According to r²SCAN, ordered Ba$_{0.5}$Ca$_{0.5}$SnO$_3$ (Imm2) has a theoretical band gap of 2.40 eV.
According to r²SCAN, Zn$_3$Pt$_2$Sr (P6/mmm) has a volume of 18.3 Å³/atom.
According to HISS, ordered Sn$_{0.25}$Ge$_{0.5}$Si$_{0.25}$S$_2$ (P-4) has a theoretical smallest direct gap of 4.318 eV.
According to PBEsol, Ga$_5$InP$_3$Sb$_3$ (P3m1) has a volume of 25.1 Å³/atom.
At the HSE06 level, ordered Ga$_{0.25}$Sc$_{0.25}$In$_{0.5}$N (Cm) shows a volume of 11.4 Å³/atom.
According to rVV10, ordered HfBr$_{2.5}$Cl$_{0.5}$ (Amm2) has a density of states within about 0.4 eV of the Fermi level of 0.553 states/eV per atom, a shear modulus (Hill average) of 11.40 GPa, a Young's modulus (Hill average) of 28.57 GPa, a highest zone-centre vibration of the computed cell of 277.4 cm⁻¹ and a Poisson's ratio (Hill average) of 0.254.
At the LDA level, ordered In$_{0.5}$Al$_{0.5}$BP$_2$ (Pm) (remark: doubtful: the gap is so narrow that the bands may be crossed or inverted) shows a theoretical band gap of 0.08 eV.
At the PBEsol level, Sr2HfAlO6 (Fm-3m) shows a density of states within about 0.2 eV of the Fermi level of 0.460 states/eV per atom, a shear modulus (Hill average) of 92.97 GPa, a Young's modulus (Hill average) of 235.2 GPa, an elastic constant C11 of 307.6 GPa, an elastic constant C12 of 96.73 GPa and an elastic constant C44 of 85.48 GPa.
At the PBEsol level, FeAlB$_2$O$_6$ (R-3) (remark: not the ground state) shows an energy of formation of -2.28 eV/atom.
At the HSE06+BSE level, AgCsCl$_2$ (R-3m) shows a binding energy of the lowest direct exciton of 2.644 eV, an energy of the lowest bright exciton of 4.050 eV and a refractive index at 589 nm with excitons of 1.643.
At the r²SCAN level, ScP$_2$ (P6/mmm) shows a density of states within about 0.2 eV of the Fermi level of 0.426 states/eV per atom and a mean Fermi velocity of 8.787 10⁵ m/s.
At the r²SCAN+D3(BJ) level, Na$_2$AsPS$_4$ (P1) (+2% [001] uniaxial strain) shows an energy relative to the unstrained cell of 0.470 meV/atom and a uniaxial stress, positive in tension of 0.315 GPa.
According to HSE06, Mo$_2$VNb (Fm-3m) has a lowest optical phonon at the zone centre (negative if imaginary) of 210.8 cm⁻¹.
According to r²SCAN, beta-BiAsO$_4$ ((110) in-plane biaxial strain of -0.5%) has a theoretical smallest direct gap of 3.677 eV.
At the PET-OMat-S (machine-learned potential) level, CuAl$_2$W (P4/mmm) shows a bulk modulus of 150 GPa.
According to M11-L, YSc$_2$N$_3$ (Immm) (remark: doubtful) has a mean electron mass of 0.29 m_e.
According to LDA, CaF2-type CoSi$_2$ ((111) in-plane biaxial strain of -1%) has a density of states within about 0.2 eV of the Fermi level of 0.333 states/eV per atom, a mean Fermi velocity of 7.594 10⁵ m/s, a Drude plasma energy (mean over directions) of 6.604 eV, a Drude plasma energy (in the basal plane) of 6.636 eV, a Drude plasma energy (along c) of 6.539 eV and a resistivity times mean free path, ρλ (mean over directions) of 9.069 10⁻¹⁶ Ω m². As measured, unstrained CoSi2 (Fm-3m) has a plasma energy of 5.8 eV (optical).
At the DD-r²SCANH level, AuLiO$_2$ (Cmcm) shows a theoretical band gap of 3.00 eV.
According to rSCAN, L12 Ag$_3$Au has a volume of 17.3 Å³/atom.
According to HSE06, Zn$_2$Co$_2$Si (P-3m1) (cell parameters taken from Co$_2$Al$_2$Si) has a theoretical band gap of 0.00 eV.
According to OFR2, ordered Si$_{0.5}$Ge$_{0.25}$Sn$_{0.25}$ (P3m1) (at 1 GPa) has a density of states within about 0.2 eV of the Fermi level of 0.102 states/eV per atom.
According to r²SCAN+SOC, PdPt$_2$Ir (P4/mmm) (cell parameters taken from CoPt$_2$Pd) (remark: doubtful) has a density of states within about 0.2 eV of the Fermi level of 1.491 states/eV per atom.
At the PBEsol level, Hf$_5$Sc (P-62m) shows a density of states within about 0.4 eV of the Fermi level of 0.841 states/eV per atom and a highest zone-centre vibration of the computed cell of 211.6 cm⁻¹.
According to SCAN+rVV10, LiNaSe2Zn (P3m1) has a volume of 20.4 Å³/atom.